First-principles data

Q: What does r2SCAN give for BaMg3Zn (P21/m)?
A: The PDOS(EF) of barium 5d orbitals per eV per atom of Ba is 1.26 and the PDOS(EF) of zinc 3d orbitals per eV per atom of Zn is 0.005.

Q: What does r2SCAN+rVV10 give for K4Ce3InSe8 (R-3m)?
A: The PDOS(EF) of cerium 5d orbitals per eV per atom of Ce is 0.034, the PDOS(EF) of cerium 4f orbitals per eV per atom of Ce is 1.82, the PDOS(EF) of indium 5s orbitals per eV per atom of In is 0.11, the PDOS(EF) of indium 5p orbitals per eV per atom of In is 0.002 and the PDOS(EF) of selenium 4p orbitals per eV per atom of Se is 0.008.

Task: estimate the r2SCAN result for WNi4Pt (F-43m).
Answer: PDOS(EF) of tungsten 5d orbitals per eV per atom of W 0.72, PDOS(EF) of nickel 3d orbitals per eV per atom of Ni 0.73 and PDOS(EF) of platinum 5d orbitals per eV per atom of Pt 0.24

Task: estimate the r2SCAN result for La3Rh7B2 (I4/mmm).
Answer: PDOS(EF) of lanthanum 5d orbitals per eV per atom of La 0.27, PDOS(EF) of lanthanum 4f orbitals per eV per atom of La 0.036, PDOS(EF) of rhodium 4d orbitals per eV per atom of Rh 0.89 and PDOS(EF) of boron 2p orbitals per eV per atom of B 0.15

Q: What does r2SCAN give for BaMgPt2Ga (I-4m2)?
A: The PDOS(EF) of barium 5d orbitals per eV per atom of Ba is 0.49, the PDOS(EF) of platinum 5d orbitals per eV per atom of Pt is 0.24, the PDOS(EF) of gallium 4s orbitals per eV per atom of Ga is 0.079 and the PDOS(EF) of gallium 4p orbitals per eV per atom of Ga is 0.64.

Task: estimate the r2SCAN+U result for CsV3F9 (P6/mmm).
Answer: PDOS(EF) of vanadium 3d orbitals per eV per atom of V 1.08 and PDOS(EF) of fluorine 2p orbitals per eV per atom of F 0.042

Task: estimate the r2SCAN result for SrCo2Ga2 (I4/mmm).
Answer: PDOS(EF) of strontium 4d orbitals per eV per atom of Sr 0.051, PDOS(EF) of cobalt 3d orbitals per eV per atom of Co 0.11, PDOS(EF) of gallium 4s orbitals per eV per atom of Ga 0.003 and PDOS(EF) of gallium 4p orbitals per eV per atom of Ga 0.075

Task: estimate the r2SCAN result for V5CrRu6 (Cmmm).
Answer: PDOS(EF) of vanadium 3d orbitals per eV per atom of V 1.11, PDOS(EF) of chromium 3d orbitals per eV per atom of Cr 0.80 and PDOS(EF) of ruthenium 4d orbitals per eV per atom of Ru 0.52

Task: estimate the r2SCAN+rVV10 result for BaCuSn2Se4 (Cmcm).
Answer: PDOS(EF) of barium 5d orbitals per eV per atom of Ba 0.15, PDOS(EF) of copper 3d orbitals per eV per atom of Cu 0.18, PDOS(EF) of tin 5s orbitals per eV per atom of Sn 0.30, PDOS(EF) of tin 5p orbitals per eV per atom of Sn 0.081 and PDOS(EF) of selenium 4p orbitals per eV per atom of Se 0.29

Task: estimate the r2SCAN result for CaAcOsO6 (P312).
Answer: PDOS(EF) of calcium 3d orbitals per eV per atom of Ca 0.071, PDOS(EF) of actinium 6d orbitals per eV per atom of Ac 0.20, PDOS(EF) of actinium 5f orbitals per eV per atom of Ac 0.061, PDOS(EF) of osmium 5d orbitals per eV per atom of Os 2.22 and PDOS(EF) of oxygen 2p orbitals per eV per atom of O 0.37

Task: estimate the r2SCAN result for La3Sn5 (Cmcm).
Answer: PDOS(EF) of lanthanum 5d orbitals per eV per atom of La 0.72, PDOS(EF) of lanthanum 4f orbitals per eV per atom of La 0.18, PDOS(EF) of tin 5s orbitals per eV per atom of Sn 0.084 and PDOS(EF) of tin 5p orbitals per eV per atom of Sn 0.44

Task: estimate the r2SCAN result for Sr2PtAu3Zn4 (P-4m2).
Answer: PDOS(EF) of strontium 4d orbitals per eV per atom of Sr 0.51, PDOS(EF) of platinum 5d orbitals per eV per atom of Pt 0.27, PDOS(EF) of gold 5d orbitals per eV per atom of Au 0.060 and PDOS(EF) of zinc 3d orbitals per eV per atom of Zn 0.006